DFT results

| Compound | Case | Functional | Remark | Result |
|---|---|---|---|---|
| Si3H8(ad) → SiH3SiHSiH3(ad) + H(ad) on RuSi(110) (CsCl prototype, Ru/Si-terminated) with CO precoverage 6.2 nm⁻² | simulation cell of 0.97 nm² in the surface plane | rev-vdW-DF2 | not checked against measurements; it may split as it lands; an adsorbed state may be short-lived | energy change of the surface reaction, each species adsorbed on its own -0.12 eV |
| cyclo[CH2CH2CH2CH2CH2CH2CH2CH](ads) → cyclo[CH2CH2CH2CH2CH2CH2CHCH](ads) + H(ads) over Al/Cu-terminated θ-CuAl2(101) | - | rev-vdW-DF2 | not checked against measurements | energy change of the surface reaction, each species adsorbed on its own 0.51 eV |
| otherwise unpassivated InAs(110) surface | reaction SH* → S* + H* (decomposition of an adsorbed fragment; the group's H moves to a surface As atom that is three or more bonds from its site, and its S atom bonds to a surface In atom that is two bonds from its site) at two bonded surface atoms (In-SH and As-H), 1.57 nm² slab cell | rev-vdW-DF2//r2SCAN+rVV10 | not checked against measurements | reaction energy 0.83 eV; reaction energy for forming the product at the most favourable site found 0.69 eV |
| the reaction Si3H8* → SiH3SiH2* + SiH3* on Si-terminated tetragonal MoSi2(112) precovered with 4.0 N(CH3)2 per nm² | 1.24 nm² cell | RPBE//rev-vdW-DF2 | not checked against measurements; an adsorbed state may be short-lived | energy change of the surface reaction, each species adsorbed on its own 0.76 eV |
| splitting of surface-bound CH3C(CH2)N into surface-bound CH2C(CH2)N and one hydrogen adatom on the nickel/silicon-terminated (010) face of NiSi (b the shortest axis, c the longest) | - | optB88-vdW//rev-vdW-DF2 | not checked against measurements | energy change of the surface reaction, each species adsorbed on its own -0.09 eV |
| bond cleavage in CH3OH* to yield CH2OH* and H* on Ru(0001) with an acetylacetonate adlayer of 2.5 ligands nm⁻² | 1.59 nm² cell, acac: acetylacetonate | r2SCAN+rVV10//rev-vdW-DF2 | not checked against measurements | energy change of the surface reaction, each species adsorbed on its own 0.02 eV |
| CHCCCHO* + O* → CHCCCO* + OH* on Ir(100) | - | rev-vdW-DF2 | not checked against measurements | energy change of the surface reaction, each species adsorbed on its own -0.20 eV |
| the reaction NH3* → NH2* + H* on Si/Ti-terminated Ti5Si3(0001) | - | optB88-vdW//rev-vdW-DF2 | not checked against measurements; the program warned about an electronic state | energy change of the surface reaction, each species adsorbed on its own -1.64 eV |
| InGaZnO4 (amorphous) | reaction Zn-O + HBr → Zn-Br + H-O of one molecule with one Zn-O bond, typical-bond average, N = 3 | r2SCAN on r2SCAN+rVV10 geometries | the same calculation in r2SCAN+rVV10 missed its lab check on reaction energies; a learned potential made the glass; the search is unsure in glasses with a metal; at some sites the attacked bond doesn't fully break; at some sites it includes a lasting rearrangement of the glass | reaction energy relative to the gas-phase molecule and the pristine glass (negative = exothermic) 1.47 eV |
| TaSi2(10-12) surface reaction SiH3CH3* → SiH2CH3* + H* (Si-terminated slab, 11.8 at./nm² of preadsorbed Si) | simulation cell of 1.53 nm² in the surface plane | r2SCAN+rVV10//rev-vdW-DF2 | not checked against measurements | energy change of the surface reaction, each species adsorbed on its own -1.39 eV |
| splitting of adsorbed CO into adsorbed carbon and oxygen atoms on the molybdenum (110) surface already carrying 6.2 iodine atoms per square nanometer | simulation cell of 1.12 nm² in the surface plane | RPBE//rev-vdW-DF2 | not checked against measurements | energy change of the surface reaction, each species adsorbed on its own -0.93 eV |
| clean (110) facet of GaSb | etch step XeF2(g) → 2 F (each on 1 Ga) + Xe (near the surface, with no covalent bond to it) (XeF2 breaking its Xe-F bond), periodic slab with a lateral area of 1.58 nm² | RPBE//r2SCAN+rVV10 | not checked against measurements | E(product) − E(separated reactants) -4.26 eV |
| I transfer to the surface (SiH2I2* → SiH2I* + I*) on the Si-terminated CoSi2(111) slab with a preadsorbed Cl layer of 9.0 atoms nm⁻² | simulation cell of 1.12 nm² in the surface plane | r2SCAN+rVV10//rev-vdW-DF2 | not checked against measurements; the surface itself rearranges; the layer rearranges into a higher form than its reference, and a lower one may exist; may include a further rebuilding of the surface | energy change of the surface reaction, each species adsorbed on its own 2.00 eV |
| reaction AlH(CH3)2* → AlH(CH3)* + CH3* on Al/Ni-terminated NiAl(110) precovered with 2.4 dmap per nm² | 1.64 nm² cell, dmap: 1-dimethylamino-2-propoxide | optB88-vdW//rev-vdW-DF2 | this method puts whole depositions too far uphill; the layer rearranges into a higher form than its reference, and a lower one may exist; an adsorbed state may be short-lived; the layer rearranges into a lower form than its reference; the layer has a lower arrangement that the search missed | energy change of the surface reaction, each species adsorbed on its own -0.13 eV |
| OH/H-terminated Si(100)-(2×1) (one of each per dimer, all OH on the same side of the dimer row) | reaction O-H* + O-InMe2* → (O)2InMe* + CH4 (later ligand exchange; following O-H* + InMe3 → O-InMe2* + CH4; the grafted In is bonded to one O and one OH of the surface), periodic cell with a 1.18 nm² cross section | r2SCAN+rVV10 | not checked against measurements | ΔE_rxn (to separated products) 0.02 eV; reaction energy to the adsorbed products, before desorption -0.21 eV; desorption energy of the gas-phase product 0.22 eV |
| SiH2Cl2* → SiH2Cl* + Cl* on the Si-terminated Mo3Si(110) surface with 3.7 PF3/nm² preadsorbed | simulation cell of 1.35 nm² in the surface plane | optB88-vdW//rev-vdW-DF2 | not checked against measurements; the layer rearranges into a higher form than its reference, and a lower one may exist; an adsorbed state may be short-lived | energy change of the surface reaction, each species adsorbed on its own -0.24 eV |
| In2O3 (amorphous) | reaction In-O + H2S → In-SH + H-O of one molecule with one In-O bond, site: one bond selected for low TS energy, length: 2.36 Å, attacked In neighbours: 6 O, leaving O neighbours: 4 In, angles to the bond at O: 93°, 93°, 134° | PBE0-D3(BJ) on r2SCAN+rVV10 geometries | the same calculation in r2SCAN+rVV10 missed its lab check on reaction energies; a learned potential made the glass; other bonds change too; the search is unsure in glasses with a metal; the molecule falls apart with no barrier | reaction energy relative to the gas-phase molecule and the pristine glass (negative = exothermic) 1.29 eV |
| (0001)-oriented LaF3 surface | ligand transfer F* + HI → I* + HF, which hands I to a top La atom (originally bonded to 9 F), lateral cell area of 1.33 nm² | RPBE//r2SCAN+rVV10 | not checked against measurements; other bonds change too | ΔE_rxn from the most strongly bound state found to the separated products 0.26 eV |
| reaction CO* → C* + O* on Al/Cu-terminated η2-CuAl(001) (axes b < c < a) | - | rev-vdW-DF2 | not checked against measurements | energy change of the surface reaction, each species adsorbed on its own -0.87 eV |
| surface reaction SiH3Cl(ad) → SiH3(ad) + Cl(ad) on the Si termination of tetragonal WSi2(112) in the presence of preadsorbed Si (14.5 atoms per nm²) | simulation cell of 1.24 nm² in the surface plane | r2SCAN+rVV10//rev-vdW-DF2 | not checked against measurements; the surface itself rearranges; the layer rearranges into a lower form than its reference; an adsorbed state may be short-lived; the search may have missed a lower arrangement of the layer | energy change of the surface reaction, each species adsorbed on its own -1.36 eV |
| hydroxylated β-Ga2O3(010) with 5.8 terminal and 5.8 bridging OH/nm² | reaction O-H* + Ga(NMe2)3 → O-Ga(NMe2)2* + HNMe2 (first ligand exchange), 1.37 nm² slab cell | rev-vdW-DF2//r2SCAN+rVV10 | not checked against measurements; other bonds change too | energy of reaction from isolated reactants to adsorbed products, before any product desorbs -1.46 eV |
| bare AlN(10-10) | reaction ZnEt2 → ZnEt* + Et* (dissociative adsorption), 0.93 nm² cell | ωB97M-V//r2SCAN+rVV10 | not checked against measurements | energy of the product relative to the separated reactants -2.89 eV |
| reaction AlH2(iPr-amd)* → AlH(iPr-amd)* + H* on Al-terminated Ni2Al3(10-11) | iPr-amd: N,N'-diisopropylacetamidinate | rev-vdW-DF2 | this method puts whole depositions too far uphill | energy change of the surface reaction, each species adsorbed on its own -0.50 eV |
| decomposition of adsorbed Al(CH3)3Cl to adsorbed Al(CH3)2Cl and adsorbed CH3 on the Rh(100) surface | - | optB88-vdW//rev-vdW-DF2 | this method puts whole depositions too far uphill | energy change of the surface reaction, each species adsorbed on its own -1.21 eV |